DFT results

crystal, system, functional, median free path (heat carriers) [nm], median speed (heat carriers) [km/s], median lifetime (heat carriers) [ps]
α-FeP₄, 300 K, r2SCAN, 100, 4.6, 21